[optB88-vdW on rev-vdW-DF2 geometries] H/Si(111) (1 ML, on-top sites), ordered monolayer of the alkyne C14H26 (Si-H* + R-C≡CH → Si-CH=CHR*, R = dodecyl), surface density 5.21 molecules per nm², 2 in each cell (remark: this kind of calculation missed its lab check; such changes were mostly too negative): change in work function on coating (the step in the vacuum level, with no band bending) = -1.13 eV
[r²SCAN+rVV10 on rev-vdW-DF2 geometries] clean Co(0001), ordered monolayer of the carboxylic acid C9H18O2 (R-COOH → RCOO* + ½ H2, R = octyl), surface density 3.81 molecules per nm², 1 in each cell (remark: this kind of calculation missed its lab check; such changes were mostly too negative): change in work function on coating = -1.48 eV